Computed values

gaseous GaMe3, name: trimethylgallium (TMGa); binary-encounter-Bethe (BEB) theory on Hartree-Fock orbitals with an ωB97M-V threshold (remark: not checked against measurements); electron-impact ionization rate coefficient (Maxwellian electrons, kT = 2 eV): 3.4e-16 m³/s; electron-impact ionization rate coefficient (Maxwellian electrons, kT = 3 eV): 2.6e-15 m³/s; electron-impact ionization rate coefficient (Maxwellian electrons, kT = 5 eV): 1.7e-14 m³/s; electron-impact ionization rate coefficient (Maxwellian electrons, kT = 10 eV): 8.6e-14 m³/s
cubic CoSi₂ in Fm3̄m, cubic, fluorite-type structure, in uniaxial strain normal to (110), lateral lattice held; r²SCAN (remark: not checked against measurements; in r2SCAN an instability sets in before the peak); ideal strength in uniaxial strain (first peak of the true stress): 33.0 GPa; engineering tensile strain at the peak stress: 24 %; ratio of the ideal strength to the longitudinal modulus: 0.103
wurtzite GaN in P6₃mc, hexagonal, Ni substituting for Ga, charge state -1, total spin 1, approximate point group C1; DD-PBE0 on HSE06 geometries; net spin on all the Ga atoms: 0.03 electrons; net spin on all the N atoms: 0.29 electrons; net spin on all the Ni atoms: 1.68 electrons
low-density amorphous InGaZnO₄ (4.75 g/cm³), O atom (bonded to 3 In and 1 Zn; 3.19 Å from the defect) at interstitial H (charge -1; as a hydroxyl; nearest metals In at 2.7 Å, In at 2.8 Å, In at 2.8 Å, Ga at 2.8 Å and Ga at 2.9 Å); HSE06 on r²SCAN geometries (remark: such values missed their lab check; a learned potential made the glass; it may ionize in a larger cell; metals trap two of the electrons, and in HSE06 such forms are almost never as stable as charge +1; includes a lasting rearrangement of the glass); quadrupole coupling C_Q of ¹⁷O: 2.73 MHz
ZrC in Fm-3m, Ru migration by the interstitial mechanism; optB86b-vdW on r²SCAN geometries (remark: not checked against measurements); migration barrier (in all three dimensions): 0.73 eV; solution energy at the highest saddle (against bulk Ru): 8.38 eV
the gas-phase dissociative ionization e⁻ + TiOI2 → TiOI⁺ + I + 2 e⁻; PBE0-D3(BJ)//ωB97X-D3(BJ) (remark: not checked against measurements; includes a large, rough spin-orbit shift); thermochemical threshold energy at 0 K: 10.94 eV
amorphous organosilicate dielectric (SiCOH) averaging 0.67 methyl groups per silicon atom (simulated as Si₂₇C₁₈O₄₅H₅₄), reaction Si-CH3 + H2S → Si-SH + CH4 of one molecule with one Si-CH3 bond, at one 1.84 Å bond picked for a low product, with the attacked Si bonded to 3 O and 1 C, and the leaving C to 3 H and 1 Si at angles of 110°, 111° and 111° to the bond, in the product; r²SCAN+rVV10 (remark: the glass is a bond-switching model); distance from the attacked Si to the molecule's S: 2.12 Å
α-quartz GeO2 in P3121, vacancy of O next to a vacancy of O, in its lowest form at each charge; r²SCAN (remark: the supercell may bias an open shell's anisotropy; not checked against measurements); lowest principal value of the elastic dipole (positive if it expands the crystal) (charge -1, Fermi level at the valence band top): -4.6 eV; middle principal value of the elastic dipole (positive if it expands the crystal) (charge -1, Fermi level at the valence band top): -1.1 eV; highest principal value of the elastic dipole (positive if it expands the crystal) (charge -1, Fermi level at the valence band top): -0.6 eV
diamond cubic Si in Fd-3m, vacancy of Si next to interstitial O, net spin 0 μB at charge 0 and 1 μB at charge -1; r²SCAN (remark: such values missed their lab check); relaxation energy (charge 0, from the geometry of charge -1): 0.10 eV; Huang Rhys factor (charge 0, from the geometry of charge -1): 6.2; effective phonon energy (charge 0, along the 0/-1 configuration coordinate): 17 meV; relaxation energy (charge -1, from the geometry of charge 0): 0.11 eV; Huang Rhys factor (charge -1, from the geometry of charge 0): 6.3; effective phonon energy (charge -1, along the 0/-1 configuration coordinate): 18 meV
the reaction MoI4(g) + Si3H8(g) → MoSi2(s) + SiI4(g) + 4 H2(g); RPBE//rev-vdW-DF2 (remark: this method missed its lab check, putting depositions too far uphill); electronic reaction energy: -2.79 eV; reaction free energy with each gas at 1 bar (200 °C): -4.05 eV; reaction free energy with each gas at 1 bar (300 °C): -4.28 eV; reaction free energy with each gas at 1 bar (400 °C): -4.52 eV
gas-phase dissociative ionization e⁻ + ZnMe(hfac) → Zn(hfac)⁺ + CH3 + 2 e⁻, hfac: hexafluoroacetylacetonato; PBE0-D3(BJ)//ωB97X-D3(BJ) (remark: not checked against measurements); thermochemical threshold energy at 0 K: 10.95 eV
ZrBr3 adsorbed on Si-terminated ZrSi2(021) (axes c < a < b); rev-vdW-DF2; shortest bond from adsorbate Zr to surface Si: 2.63 Å; shortest bond from adsorbate Zr to surface Zr: 3.38 Å; shortest bond from adsorbate Br to surface Zr: 2.94 Å; longest Zr-Br bond length within the adsorbate: 2.67 Å